Q: What does BEEF-vdW give for rhombohedral LiSc2BiO6 (R3)?
A: The G_VRH is 54.86 GPa, the Young's modulus (Voigt–Reuss–Hill average) is 140.4 GPa, the C11 is 195.9 GPa, the C12 is 83.91 GPa, the C13 is 58.93 GPa and the C33 is 168.5 GPa.